Computed values

Formula; Symmetry; experiment; Theory; Heat of formation [eV/atom]
ZrNbC2 (zirconium niobium carbide); #12; -; DFT-r2SCAN; -0.83
Cu2MgIn2S5; Cm; -; vdW-DF-cx; -0.68
Ruddlesden-Popper Ba2PbO4; I4/mmm; -; DFT-r2SCAN; -2.22
La-Co-In compound La5CoIn2; #55; -; DFT-r2SCAN; -0.36
Al4BiAs3 (aluminum bismuth arsenide); #215; -; r2SCAN+rVV10; -0.40
InBa2O3F; #129; -; DFT-r2SCAN; -2.81
B2F4; P21/c; -; rev-vdW-DF2; -2.42
TiGeSb; P4/nmm; -; r2SCAN+rVV10; -0.48
Sr2ZnS3 (strontium zinc sulfide); #62; -; DFT-PBEsol; -1.72
BaZnO2; P3121; -; DFT-r2SCAN; -2.26
Ir-Al compound IrAl5; #140; -; DFT-r2SCAN; -0.49
Ac5Sb4Te; Immm; -; r2SCAN+rVV10; -1.59
TmMg3Au2; P-62m; -; DFT-r2SCAN; -0.65
NiSO4; Cmcm; formation enthalpy = -1.508 eV/atom (298.15 K); r2SCAN+U+rVV10; -1.51
Cd4BeTe5; I-4; -; HSEsol; -0.52
LaRhSi (lanthanum rhodium silicide); #198; -; r2SCAN+rVV10; -1.04
Sm6BiO12 (samarium bismuth oxide); #148; -; r2SCAN+rVV10; -3.22
Cr2TiPo4; #12; -; DFT-r2SCAN; -0.32
Sr-La-Ni-In compound SrLa4Ni6In11; #65; -; DFT-r2SCAN; -0.49
Y6CN2; #12; -; DFT-r2SCAN; -0.97
MnIrS4 (manganese iridium sulfide); #14; -; DFT-r2SCAN; -0.54
Ca11Fe2N10; Cm; -; DFT-r2SCAN; -0.89
Si2BAs; #160; -; DFT-r2SCAN; 0.08
Al2GeTe; #115; -; HSEsol; -0.25